* MnGaTaO6 in P42nm: HSE06 calculated band gap 2.56 eV
* Ac1 Be2 Cs1 F8 in R-3: r2SCAN calculated band gap 7.31 eV